Calculated properties

crystal  symmetry  system  method  remark  result
Sn6GeSi3  R3m  Sn_Si (q = 0) (next to 1 Ge and 3 Si), pure-element reservoirs, 30-atom supercell  vdW-DF2  doubtful: it includes the strain energy of another functional's geometry  formation energy -0.03 eV
TaPt  P4/mmm  -  WC  -  density of states within about 0.2 eV of the Fermi level 0.555 states/eV per atom; mean Fermi velocity 6.449 10⁵ m/s
LaSc3O6  R3  Zr_La, 1 in every 4 substituted  r2SCAN  -  lattice constant a 5.518 Å; lattice constant c 14.26 Å; mean distance from the doped site to its 3 nearest neighbours 2.142 Å; change in volume per atom -1.323 %
Fe3O4  Cmcm  As_O (site 2 of 3), 1 in every 24 substituted  HISS  -  largest spin moment on one atom 4.179 μB
NbRu2Al  P4/mmm  (110) face, 6.5 Å slab  r2SCAN+rVV10  doubtful: it includes the strain energy of another functional's geometry  surface energy 2.78 J/m²
Ru4Ir4Co  I4/mmm  (100) face, 8.0 Å slab  vdW-DF-cx  doubtful: it includes the strain energy of another functional's geometry  surface energy 3.88 J/m²
Cd4Zn2S3Te3  P1  Au_Cd (site 3 of 4), 1 in every 8 substituted  HSE06  -  substitution energy 2.30 eV
MgScZr2  Pmm2  -  HSE06  -  calculated band gap 0.00 eV
Nb6Ni7  -  (10-11)-oriented film, thickness ~8 Å, Zr replacing the outermost Nb atoms  BEEF-vdW  -  work function 4.01 eV
TaMoCN  P-3m1  B_C, 1 in every 8 substituted  PBEsol  -  substitution energy 0.55 eV
Ni3Pb2S2  R-3m  Mg substituting for Ni, 1 in 12  r2SCAN  doubtful  substitution energy -0.21 eV
Ba6IrPt  R-3  (11-20) surface, 7.6 Å film  HSE06  -  density of states within about 0.2 eV of the Fermi level 0.829 states/eV per atom
BaNbP2O8  C2/m  V_O (q = 0) (site 1 of 3), pure-element reservoirs, 36-atom supercell  rMS-RPBEl  doubtful: it includes the strain energy of another functional's geometry  formation energy 3.86 eV
Ti4Fe5Ga  P4/mmm  (101) face, 11.4 Å slab  r2SCAN+rVV10  doubtful: the run may have ended in a false, metastable or unconverged electronic or spin state  density of states within about 0.2 eV of the Fermi level 0.587 states/eV per atom; spin polarisation near the Fermi level -22.07 %
langasite-type Ba3Ga3Si2NbO14  -  K_Ba, 1 in every 6 substituted  r2SCAN+D3(BJ)-ATM  -  net spin moment of the cell 1 μB; largest spin moment on one atom 0.430 μB
beta-Y2Si2O7  -  Ca_Y, 1 in every 6 substituted  HSE06  doubtful: it includes the strain energy of another functional's geometry  substitution energy 4.92 eV
CaCdV2O7  C2  -  HSE06  -  shear modulus (Hill average) 31.37 GPa; Young's modulus (Hill average) 83.85 GPa; energy of mixing from Ca2V2O7 and Cd2V2O7 in the C2/m structure 1.806 meV/atom; Poisson's ratio (Hill average) 0.336; longitudinal speed of sound in a polycrystal 5.769 km/s; transverse speed of sound in a polycrystal 2.865 km/s
MoPtPdNi  P4mm  (110) surface, 5.7 Å film  HISS+SOC  -  calculated band gap 0.00 eV
MgAgO2  Cmmm  -  SevenNet-0 (machine-learned potential)  -  formation energy -1.33 eV per atom
GeSi7  P1  Sb_Si (site 6 of 14), 1 in every 28 substituted  MACE-MPA-0 (machine-learned potential)  -  substitution energy 0.53 eV
RuIr8  I4/mmm  (110) surface, 22.9 Å film  HSE06  -  density of states within about 0.2 eV of the Fermi level 0.702 states/eV per atom
ZnInAsSe  R3m  (11-20) face, 12.5 Å slab  r2SCAN  -  ionization energy 5.46 eV
Mg2ScSn  P4/mmm  neutral Sc-on-Sn antisite, 32-atom cell, from the pure elements  vdW-DF3-opt2  doubtful: it includes the strain energy of another functional's geometry  formation energy 2.44 eV
MgCoZn11  P-1  Sn_Zn (next to 1 Co, 2 Mg and 9 Zn), 1 in every 22 substituted  r2SCAN+rVV10+SOC  -  density of states within about 0.4 eV of the Fermi level 0.321 states/eV per atom